DFT results

According to r2SCAN, an O atom (bonded to 2 In and 1 Zn; to 3 In and 1 Zn without the defect; 2.74 Å from the defect) at an O vacancy (charge 0; the missing O was bonded to 2 In, 1 Ga and 1 Zn; nearest metals Ga at 1.5 Å, Zn at 2.2 Å, In at 2.3 Å, In at 2.8 Å and Ga at 3.3 Å) in amorphous InGaZnO<sub>4</sub> quenched at 270 K/ps (remark: such values missed their lab check; a learned potential made the glass) has an oxygen-17 quadrupolar coupling C_Q of -3.03 MHz and an asymmetry η<sub>Q</sub> of the quadrupole coupling tensor of 0.35.